Calculated properties

Compound; Symmetry; System; Theory; Remark; Result
monoclinic ZrO2; P2_1/c, No. 14; Pd_Zr, spin magnetic moments of 2 and 1 μB in charge states +2 and +1, respectively, metastable in charge state +1; DFT (r2SCAN); "the same atoms are lower as another defect; one charge would lose its carrier to a band; such energies were too low in their lab check"; vertical emission energy if radiative (electron capture at charge +2) 3.71 eV
gaseous Y(NMe2)2(OH); -; name: bis(dimethylamido)(hydroxo)yttrium; binary-encounter-Bethe (BEB) theory on Hartree-Fock orbitals with an ωB97M-V threshold; not checked against measurements; "electron-impact ionization rate coefficient (Maxwellian electrons, kT = 2 eV) 9.5e-16 m³/s; electron-impact ionization rate coefficient (Maxwellian electrons, kT = 3 eV) 5.8e-15 m³/s; electron-impact ionization rate coefficient (Maxwellian electrons, kT = 5 eV) 3.2e-14 m³/s; electron-impact ionization rate coefficient (Maxwellian electrons, kT = 10 eV) 1.5e-13 m³/s"
Ir; Fm-3m, No. 225; pair formed by an off-center F_Ir substitutional defect and an interstitial C atom, pair at 1.33 Å in a cell of 108 lattice sites, bridged by 3 host atoms, 3 Ir in the first shell of C, 12 in that of F; DFT (r2SCAN); -; "change in the relaxation volume on pairing -1.8 Å³; largest displacement of a host atom 0.10 Å; Bader charge of C 0.29 e; shortest C-Ir distance 1.94 Å; Bader charge of F -0.75 e; shortest F-Ir distance 2.66 Å"
HCO* → CH* + O* step on ZrSi2(021) with Si termination and axes c < a < b; -; -; rev-vdW-DF2; not checked against measurements; reaction energy (each species adsorbed separately) -1.98 eV
sinoite (Si2N2O); -; N_O-N_O complex, charge +1, spin 1/2, about Cs symmetry, nucleus: N with 1 N at 1.37 Å and 2 Si at 1.84 Å, part of the defect, 1.37 Å from the atom with the most spin; PBEsol on HSE06 geometries; -; "isotropic ¹⁴N hyperfine coupling a 9.60 MHz; axial ¹⁴N hyperfine coupling b (A∥ = a + 2b) 19.4 MHz; quadrupole coupling eQVzz/h of ¹⁴N 3.64 MHz; net spin on the atom (in its Voronoi cell) 0.378 electrons"
SiH3(NiPr2) adsorbate on Si(110) with a complete Si–H termination layer; -; adsorbed as the whole molecule, 0.80 per square nanometre; r2SCAN+rVV10; -; "deformation energy of the surface 0.00 eV; deformation energy of the adsorbate 0.01 eV; interaction energy of the deformed adsorbate and surface -0.44 eV; nonlocal dispersion term of the adsorption energy -0.33 eV"
amorphous InGaZnO4 with 6.9 OH per nm²; -; "surface O atom (bonded to Ga and In, and to Hf of the adsorbate; 0.3 Å below the adsorbate-free surface's top heavy atom) beside the adsorbed product of the step O-Hf(NEtMe)3* + H2O → O-Hf(NEtMe)2(OH)* + HNEtMe (earlier: Hf(NEtMe)4 binds at O-H and loses NEtMe as HNEtMe), coverage 0.86 per nm²"; r2SCAN+rVV10; "one small patch, and a learned potential made the glass; the surface is metastable, as it has a lower form; the product may have lower forms"; "bond length O-Ga 1.88 Å; bond length O-In 2.03 Å; bond length O-Hf (to the adsorbate) 2.13 Å"
adjacent Nb-on-Mo and Cl-on-S substitution pair in suspended monolayer 2H-MoS2; -; -; rev-vdW-DF2; such values missed their lab check; "transition level above valence band (0/-1) 2.02 eV; transition level below conduction band (0/-1) -0.29 eV; transition level relative to the vacuum level (0/-1) -4.14 eV"
4H-SiC; P63mc; interstitial C next to interstitial C, 4H polytype, charge +1, Cs symmetry, local vibrational mode: the highest of 4, shared by the defect's C and C; HSE06 at r2SCAN's lattice; -; harmonic wavenumber 1713 cm-1
gas-phase ligand exchange TiH(CH3)Cp2 + SiH4 → TiH2Cp2 + SiH3CH3; -; -; PBE0-D3(BJ)//ωB97X-D3(BJ); not checked against measurements; activation enthalpy at 298 K (from separated reactants, singlet path) 40.8 kJ/mol
α-cristobalite SiO2(101) with 4.9 single silanols per nm²; -; "Cl atom (in C6H18Cl2GeSbSi2; bonded to Ge; accepting an H bond from O; one of 2 alike) of the adsorbed product of the step O-GeCl3* + Sb(SiMe3)3 → O-GeCl2(Sb(SiMe3)2)* + SiMe3Cl (earlier: GeCl4 binds at O-H and loses Cl as HCl), coverage 0.61 per nm²"; PBEsol ΔSCF on r2SCAN+rVV10 geometries; "not checked against measurements; the product may have lower forms; less sure, as electrons probably drifted into a level that the hole pulls down"; core-level Cl 2p3/2 binding-energy shift (relative to Cl bonded to Ge in gaseous GeCl4) -1.30 eV
an S vacancy with added NH near the interface of amorphous HfO2 on monolayer WS2; -; 1.5 Å into the monolayer WS2 from interface 1; HISS; "one site in one model; the passivant doesn't stay bonded at the defect; includes a wider rearrangement of the stack; not checked against measurements"; "binding energy (positive if bound) relative to a free NH radical (charge 0 before and after) 6.74 eV; binding energy (positive if bound) relative to a free NH radical (Fermi level at the VBM of monolayer WS2) 7.06 eV; binding energy (positive if bound) relative to a free NH radical (Fermi level at mid-gap of monolayer WS2) 6.74 eV; binding energy (positive if bound) relative to a free NH radical (Fermi level at the CBM of monolayer WS2) 6.06 eV"
alpha-Al2O3; -; Ga_Al-Hf_Al complex, charge -1, atom: O with 2 Al at 1.77 to 1.78 Å and 1 Hf at 2.03 Å, 2.0 Å from the defect; DFT (r2SCAN); -; "Bader charge of O (ground state) -1.54 e; change in the Bader charge of O (from the perfect crystal) 0.14 e"
TaN; P-6m2; Cl trapped at a vacancy of Ta, Cl next to 6 N and 7 Ta, including the vacancy's formation, Cl taken from Cl2 gas, removed Ta referred to the pure element; PBEsol on rescaled r2SCAN geometries; not checked against measurements; "solution energy (without zero-point energy) 6.61 eV; solution energy (with zero-point energy from r2SCAN) 6.65 eV"
Zn on Al's site near the interface of amorphous Al2O3 on amorphous InGaZn4O7; -; 1.9 Å into the amorphous Al2O3 from interface 2, at a site bonded to 5 O, Fermi level at the VBM of amorphous InGaZn4O7, against hcp Zn and fcc Al; hybrid DFT (HSE06); "one site in one model; not converged with the cell's size; a hybrid's energy for a metal is a doubtful reference; not checked against measurements"; "formation energy (charge 0) 6.31 eV; formation energy (charge -1) 6.89 eV"
InP (indium phosphide); -; N_P-V_In complex, charge -3, atom: In with 1 N at 2.12 Å and 3 P at 2.61 to 2.62 Å, 2.1 Å from the defect; r2SCAN ΔSCF; "such values missed their lab check, which had only other elements; one k-point can split like atoms by about 0.3 eV"; "core-level In 3d binding-energy shift (relative to the perfect crystal) -0.87 eV; initial-state part of the In 3d shift (relative to the perfect crystal) -0.97 eV; final-state (screening) part of the In 3d shift (relative to the perfect crystal) 0.10 eV"
Ga_1 on Pd(111); -; -; transition-state theory on PBEsol; "the same calculation in r2SCAN+rVV10 missed its lab check on barriers; only a scale, as the barrier is under 3 kT"; rate per path of hopping in the easiest direction (400 °C) 1.3e+11 s⁻¹
initially bare amorphous HfO2, then modified (added HF: 0.8 per nm²); -; recoil ejection of F from the surface, kick along the outward normal to the F atom, which has 1 F-Hf bond to the surface and lies 0.21 Å below the highest atom, 1.19 nm² cell at 0 K; r2SCAN+rVV10 on r2SCAN geometries; "not checked against measurements; a learned potential made the glass"; frozen-atom removal energy (to take neutral F far away with every atom frozen) 7.25 eV
cubic SrTiO3 (Pm-3m) with a 3.7% Mo fraction on the Ti sublattice (6.2×10²⁰ cm⁻³); -; periodic array of neutral dopants, at the undoped r2SCAN lattice, site symmetry 4/mmm, no spin-orbit coupling; LAK on r2SCAN geometries; "not checked against measurements; another form is close in energy, and other methods may prefer it; one dopant per cell can't show mixed charge states"; number of free carriers per dopant in the host's bands 0.00
gaseous AlCl2(NCO); -; name: dichloro(isocyanato)aluminium; binary-encounter-Bethe (BEB) theory on G0W0 levels//ωB97X-D3(BJ); not checked against measurements; "total electron-impact ionization cross section at 12 eV 0.0302 Å²; total electron-impact ionization cross section at 15 eV 1.25 Å²; total electron-impact ionization cross section at 20 eV 4.29 Å²; total electron-impact ionization cross section at 30 eV 8.70 Å²; total electron-impact ionization cross section at 50 eV 12.4 Å²; total electron-impact ionization cross section at 70 eV 13.3 Å²"
GaN (gallium nitride); -; Li_Ga-Mn_Ga complex, charge -1, Cs symmetry, local vibrational mode: the 4th highest of 7, in a phonon gap; DFT (r2SCAN); -; "share of the mode's kinetic energy (on the defect's Li) 0.30; share of the mode's kinetic energy (on an N 2.00 Å from the defect's Li) 0.18; share of the mode's kinetic energy (on an N 1.99 Å from the defect's Li) 0.17; share of the mode's kinetic energy (on a nearby Ga, the higher in share of 2 such) 0.06; share of the mode's kinetic energy (on a nearby Ga, the lower in share of 2 such) 0.06; angle of the motion from the c axis (for the defect's Li) 87 degrees"
Nb_3 cluster adsorbed on Ag(111); -; most stable configuration found, no reaction with the surface; DFT-PBEsol; the same calculation in r2SCAN+rVV10 missed its lab check; "binding energy per atom against isolated adatoms (positive if bound) 2.25 eV; energy to detach one atom as an isolated adatom 3.06 eV; energy per atom relative to the bulk metal 2.36 eV"
the reaction Co(Me-amd)2* → Co(Me-amd)* + Me-amd* on Si-terminated CoSi2(111) precovered with 8.1 Cl per nm²; -; 1.49 nm² cell, Me-amd: N,N'-dimethylacetamidinate; harmonic transition-state theory on r2SCAN+rVV10//rev-vdW-DF2; "the same calculation in rev-vdW-DF2 missed its lab check on clean surfaces' barriers; the surface itself rearranges; the layer rearranges into a higher form than its reference, and a lower one may exist; only an estimate, as no saddle converged; may be too fast, as any rise to the separated fragments isn't counted; may be bound too weakly, as this method favours another spin"; log10 of the reaction probability per collision from the gas (300 °C, if the layer doesn't block it) -19.4
gallium and lutetium co-doped AlN, hexagonal BN-like polymorph with planarity enforced, 16.7% and 16.7% of cation sites respectively; -; σ = 0, single SQS configuration, Al32Ga8Lu8N48; r2SCAN+rVV10; -; "effective coordination number of N 4.3; mean bond length of N 1.990 Å"
Ru(0001) with no preadsorbed species; -; band of the umbrella of CH3 bonded to C (2 modes per cell) at the reacting site after the step AlMe2(OiPr) → AlMe(OiPr)* + Me*, 1.0 nm² supercell; r2SCAN+rVV10; "such values missed their lab check in r2SCAN+rVV10; the product may have lower forms"; harmonic wavenumber (intensity-weighted mean) 1388 cm-1
Ga-Zn-O in the amorphous phase (Ga:Zn at. ratio 1:5); -; O atom (bonded to 2 Ga and 2 Zn at 1.88 to 2.29 Å), non-defective cell, melt-quench realization 6; r2SCAN with semicore states; "such values missed their lab check; a learned potential made the glass"; quadrupole coupling C_Q of ¹⁷O 3.11 MHz
amorphous mixed oxide of indium, gallium and zinc in the atomic proportions 3:1:1; -; "In atom (neighbours O at 2.09, 2.09, 2.16 and 2.24 Å; H at 2.23 Å; nearest metal Ga at 2.83 Å; 2.1 Å from the defect) at an O vacancy with one H 3.0 Å away (charge 0; as H on metal; the missing O was bonded to 2 In, 1 Ga and 1 Zn; the metals nearest to the vacant site are In at 2.0 Å, In at 2.1 Å, In at 2.5 Å, Zn at 2.6 Å and Ga at 3.2 Å)"; DFT (r2SCAN); "a learned potential made the glass; this form is never the stable one in HSE06"; "net s spin on the atom (in its PAW sphere) 0.044 electrons; net p spin on the atom (in its PAW sphere) 0.036 electrons; net d spin on the atom (in its PAW sphere) 0.009 electrons"
the aqueous cleavage of the Si-O bond of Si(OH)3-OC(O)CH3 (a cluster model of deposited SiO2) by HF2⁻; -; 3 further explicit waters, etchant at 1 mol/L, associative path; LC-ωPBE-D3(BJ)/SMD//B3LYP-D4; this method missed its lab check; "Gibbs energy barrier at 25 °C (largest rise from the reactants or any minimum reached first) 35.2 kJ/mol; log10 of the Eyring rate per bond in s⁻¹ (25 °C, 1 mol/L of etchant) 6.6"
AlN (aluminum nitride); -; Li_Al, spin magnetic moments of 3 and 2 μB in charge states +1 and 0, respectively, metastable in charge state 0; HISS; the spin is unsure; "mass-weighted displacement ΔQ between the charge states (+1/0) 1.35 amu^½ Å; largest displacement of an atom between the charge states (+1/0) 0.17 Å"
In-Zn-O in the amorphous phase (In:Zn at. ratio 5:1); -; "In atom (bonded to 6 O and 1 H; to 6 O without the defect; 2.24 Å from the defect) at interstitial H (charge -1; as H on metal; nearest metals In at 1.8 Å, In at 2.2 Å, In at 2.8 Å, In at 3.0 Å and In at 3.3 Å)"; DFT (r2SCAN); "not checked against measurements; a learned potential made the glass; the structure isn't a minimum in HSE06; usually not the lowest form at this charge; without the cell's charged background, about 0.2 eV higher per unit of positive charge; with the core hole its sign may differ"; "initial-state In 1s binding-energy shift (relative to its element's mean in the defect-free film) 0.05 eV; initial-state In 1s binding-energy shift (relative to the same atom without the defect) 0.19 eV"
Cu; Fm-3m, No. 225; foreign Au atom on the (100) crystal face, (9 -1 1) vicinal slab, no reconstruction, steps ∥ [011], terraces 11.4 Å across, 1 Au/7.6 Å of step, Au-for-Cu substitution at the step edge; DFT-PBEsol; -; "height above the unrelaxed step edge 0.12 Å; offset from the unrelaxed step edge towards the lower terrace -0.03 Å; shortest Au-Cu distance 2.57 Å"
amorphous mixed oxide of indium, gallium and zinc in the atomic proportions 2:3:1; -; "In atom (bonded to 4 O and 1 H; to 5 O without the defect; 1.90 Å from the defect) at interstitial H (charge -1; as H on metal; nearest metals Ga at 1.6 Å, In at 1.9 Å, Ga at 2.9 Å, In at 3.3 Å and Ga at 3.4 Å)"; LAK on r2SCAN geometries; "such values missed their lab check, which had only other elements; a learned potential made the glass; usually not the lowest form at this charge; includes a lasting rearrangement of the glass"; quadrupole coupling C_Q of ¹¹⁵In 319 MHz